DFT (PBEsol) predicts that Be₃ZnTe₃S in Imm2, orthorhombic (Cm order with 42% unlike pairs) has a mean electron mass of 0.30 m_e.
HSE06+D3 gives GaS in R-3m a mean electron mass of 0.52 m_e.